compound & space group & expt. & theory & shear modulus of elasticity [GPa] & Young's modulus E [GPa] \\
\hline
SnTe & R3m & SnTe (Fm-3m): shear modulus 19.7 GPa (ultrasonic pulse echo), Young's modulus 51.2 GPa (ultrasonic pulse echo) & r2SCAN+rVV10 & 24 & 60 \\
RuAs & P6$_{3}$/mmc & - & r2SCAN & 73 & 193 \\
CuAl$_{3}$SiAs$_{4}$Te & P1 & - & r2SCAN & 42 & 105 \\
1T-ZrTe$_{2}$ & P-3m1 & - & r2SCAN+D4 & 18 & 43 \\
Cu$_{2}$NiO$_{4}$ & C2/c & - & r2SCAN+U & 63 & 166 \\
B$_{22}$P$_{3}$SeS$_{3}$ & P-3m1 & - & r2SCAN & 48 & 117 \\
HfTi$_{3}$B$_{4}$C$_{2}$ & R3m & - & r2SCAN & 230 & 529 \\
Ir$_{2}$Te$_{5}$ & P-1 & - & r2SCAN & 53 & 129 \\
KNbS$_{2}$ & R3m & - & r2SCAN & 49 & 122 \\
Ag$_{2}$MgGeTe$_{4}$ & I-4 & - & r2SCAN & 14 & 37 \\
AgHgZnInSeS$_{3}$ & P1 & - & r2SCAN & 18 & 50 \\
MgGe$_{2}$As$_{2}$Se$_{2}$ & R-3m & - & r2SCAN+rVV10 & 25 & 61 \\